The reaction Al(acac)* + Hacac(g) → Al(acac)2* + H* (on O) at a top Al atom (originally bonded to 3 O) on bare a-Al$_2$O$_3$ (surface unit cell of 1.11 nm²) was studied in ωB97M-V//r2SCAN+rVV10 (remark: not checked against measurements; a state may be metastable; one patch of a glass that a learned potential made), where its reaction energy of ligand uptake equals -2.13 eV.